compound	functional	remark	standard reduction potential vs SHE [V]
aqueous [TiF₃(OH)(H₂O)₂] + H⁺ + e⁻ ⇌ [TiF₃(H₂O)₃]	LC-ωPBE-D3(BJ)/SMD//B3LYP-D4 with no outer waters	the same calculation in ωB97M-V/SMD missed its lab check; the method's mean absolute error on like measurements is 0.44 V	0.01
aqueous [WO₂Cl(OH)(H₂O)₂] + H⁺ + e⁻ ⇌ [WOCl(OH)₂(H₂O)₂]	r2SCAN-D4/SMD//B3LYP-D4 with no outer waters	the same calculation in ωB97M-V/SMD missed its lab check; the method's mean absolute error on like measurements is 0.26 V	-0.57